Calculated properties

reaction Ti(HN(CH3)2)(N(CH3)2)(NH2)* → Ti(N(CH3)2)(NH2)* + HN(CH3)2* on N/Ti-terminated TiN(100) / rev-vdW-DF2 / Ti-N bond length in the transition state (breaking bond) 3.54 Å / TS imaginary mode frequency with a frozen slab (absolute value) 51 cm-1 / net Bader charge of the adsorbate at the transition state -0.05 e / ΔE_ZPE‡ for the forward reaction -0.06 eV